First-principles data

Calculations on a pair made of a tin dopant on a gallium site and a calcium dopant on a gallium site in gallium mononitride (GaN) (in its lowest form at each charge) with HSEsol (remark: not checked against measurements) yield a transition level above valence band (+1/0) of 0.22 eV, a pressure coefficient of the transition level's height above the valence band (+1/0) of -2 meV/GPa and a pressure coefficient of the transition level's depth below the conduction band (+1/0) of 38 meV/GPa.

Calculations on Co occupying Mo sites at the coincidence-lattice interface of tetragonal MoSi₂(110) against Ti-terminated TiN(111) (one solute atom per 0.71 nm², matched at 4:9 surface cells, rotated by 0.1°, TiN strained by 0.9% and 0.6%) with r2SCAN (remark: not checked against measurements; an idealized interface, with no sites tried inside the TiN) yield a segregation energy from a substitutional site in bulk MoSi2 (negative if bound) (most stable site) of -1.82 eV.

Calculations on a pair made of an oxygen monovacancy and a calcium dopant on an yttrium site in cubic yttrium(III) oxide (Ia-3) (charge -1, on the Y site with 6 O at 2.28 Å, atom: Ca with 5 O at 2.33 to 2.37 Å, part of the defect) with r2SCAN ΔSCF (remark: such values missed their lab check, which had only other elements) yield a core-level Ca 2p binding-energy shift (relative to Ca on Y's site at charge -1) of -0.47 eV, an initial-state part of the Ca 2p shift (relative to Ca on Y's site at charge -1) of 0.09 eV and a final-state (screening) part of the Ca 2p shift (relative to Ca on Y's site at charge -1) of -0.56 eV.

With r2SCAN+rVV10, we obtain for polar orthorhombic (Pca21) Hf₀.₅Zr₀.₅O₂ with Be on 3.12% of the cation sites and compensating vacancies on 1.56% of the O sites ((111) film at +2% biaxial strain, one quasi-random Zr16Hf15BeO63 cell, uniform polarization reversal through the tetragonal structure) (remark: not checked against measurements) a switching barrier of 34.2 meV per formula unit, an energy of the reversed state relative to the start, with the dopants left in place of 25.0 meV per formula unit, a spontaneous polarization (half the charge switched along c) of 39.4 μC/cm² and a spontaneous polarization (normal to the film) of 22.4 μC/cm².